Calculated properties

| crystal | symmetry | method | result |
|---|---|---|---|
| PbPdF4 | I4/mcm | DFT-r2SCAN | mean Bader charge (Pb) 1.67 e; mean Bader charge (Pd) 1.15 e; mean Bader charge (F) -0.70 e |
| magnesium chloroaluminate | C2/c | r2SCAN+rVV10 | mean Bader charge (Mg) 1.74 e; mean Bader charge (Al) 2.46 e; mean Bader charge (Cl) -0.83 e |